Computed values

## Hg2ZnS3 (Pc)
r2SCAN+rVV10 results
density: 6.90 g/cm³
energy relative to competing phases: 70 meV per atom
crystal binding energy relative to isolated atoms: 2.48 eV per atom

## SrCaAgF5 (P4/nmm)
DFT-r2SCAN results
density: 4.73 g/cm³
energy relative to competing phases: 35 meV per atom
crystal binding energy relative to isolated atoms: 4.83 eV per atom

## Sr₃GaSb₃ (C2/m), non-spin-polarized
DFT-r2SCAN results
density: 4.71 g/cm³
crystal binding energy relative to isolated atoms: 3.27 eV per atom
measured: Sr3GaSb3 (monoclinic, P21/c): density 4.92 g/cm³ (from X-ray cell)

## Mn₃MoN₄ (P-43m)
DFT-r2SCAN results
density: 5.37 g/cm³
energy relative to competing phases: 29 meV per atom
crystal binding energy relative to isolated atoms: 4.90 eV per atom

## Sr₃CuNbN₄ (P-1), non-spin-polarized
DFT-r2SCAN results
density: 4.63 g/cm³
crystal binding energy relative to isolated atoms: 4.84 eV per atom

## BaAg₃P (Cmcm)
DFT-r2SCAN results
density: 6.73 g/cm³
energy relative to competing phases: 243 meV per atom
crystal binding energy relative to isolated atoms: 3.10 eV per atom
DOS at the Fermi level: 0.20 per eV per atom

## TaMoC₂ (R-3m)
DFT-r2SCAN results
density: 11.63 g/cm³
energy relative to competing phases: 157 meV per atom
crystal binding energy relative to isolated atoms: 7.47 eV per atom
DOS at the Fermi level: 0.43 per eV per atom

## CaSc₂Si₂ (I4/mmm)
DFT-r2SCAN results
density: 2.73 g/cm³
energy relative to competing phases: 200 meV per atom
crystal binding energy relative to isolated atoms: 4.44 eV per atom
DOS at the Fermi level: 0.63 per eV per atom